DFT results

compound  symmetry  case  theory  result
F3 O1 Tl1 Zn1  Pmn2$_{1}$, No. 31  -  r2SCAN+rVV10  magnetic moment 0.00 μ_B/atom
Cs1 O2 Sc1  P6$_{3}$/mmc, No. 194  face: (0 0 1)  r2SCAN+rVV10, with faces that a learned potential relaxed and DFT didn't  5 nm particle formation energy from slabs optimized with a machine learning potential rather than DFT -2.834 eV per atom
Al4 Ba1 La4 Li10 O20 Si1  Cm, No. 8  -  HSE06 hybrid DFT  crystallographic density D$_{x}$ 4.43 g cm⁻³; E$_{hull}$ (compound itself excluded from the hull) 39 meV atom⁻¹
B3 Hf2 Pb1  P-6m2, No. 187  -  r2SCAN meta-GGA  crystallographic density D$_{x}$ 11.82 g cm⁻³; E$_{hull}$ (compound itself excluded from the hull) 60 meV atom⁻¹; crystal binding energy relative to isolated atoms 6.46 eV per atom; total DOS at the Fermi energy 0.29 per eV per atom
N4 O2 Ti9(11-20) surface  P-3c1, No. 165  -  r2SCAN meta-GGA  work function φ 3.48 eV
B1 Na1 O5 Te1  Pna2$_{1}$, No. 33  -  r2SCAN meta-GGA  crystallographic density D$_{x}$ 4.34 g cm⁻³; E$_{hull}$ (compound itself excluded from the hull) -3 meV atom⁻¹; crystal binding energy relative to isolated atoms 4.72 eV per atom
B1 Rb1 S2  R-3c, No. 167  -  r2SCAN meta-GGA  crystallographic density D$_{x}$ 2.42 g cm⁻³; E$_{hull}$ (compound itself excluded from the hull) -43 meV atom⁻¹; crystal binding energy relative to isolated atoms 4.24 eV per atom
Ca4 Mg1 Te5  R-3m, No. 166  -  r2SCAN+rVV10  crystallographic density D$_{x}$ 4.43 g cm⁻³; E$_{hull}$ (compound itself excluded from the hull) 33 meV atom⁻¹; crystal binding energy relative to isolated atoms 4.03 eV per atom